Calculated properties

With r2SCAN+U, we obtain for PbNi(SO4)2 in C2/m a heat of formation of -1.60 eV/atom.

Calculations on Rb2PaI4Cl2 in C2/m with r2SCAN+rVV10 yield a heat of formation of -1.75 eV/atom.